First-principles data

Compound  Symmetry  System  Functional  Theoretical bandgap energy [eV]
monoclinic Na2LiCa6N3Se3  C2/m  -  HSE  1.79
tetragonal SrMgPt2Sn(100) surface  I-4m2  film 6.5 angstroms in thickness  HSE  0.00